{"formula": "calcium monoaluminate (CaAl2O4)", "sg": "#11", "case": "Re_Al center (site 1 of 2), site fraction 1/8", "xc": "DSH", "remark": "doubtful", "calculated largest energy gap near the Fermi level [eV]": 4.286}
{"formula": "(001)-oriented Al1 Bi1 O3 surface", "sg": "#54", "case": "t_film = 19.6 Å", "xc": "HISS+SOC", "calculated VBM–CBM gap [eV]": 3.1}
{"formula": "(10-10)-oriented Ga2 Ru1 Sc4 Zn1 surface", "sg": "#166", "case": "t_film = 4.0 Å", "xc": "r2SCAN+SOC", "work function φ [eV]": 3.4}
{"formula": "(100)-oriented As1 P1 Rh1 surface", "sg": "#14", "case": "t_film = 10.9 Å", "xc": "PET-OMAD-S (machine-learned potential)", "E_surf [J/m^2]": 1.1}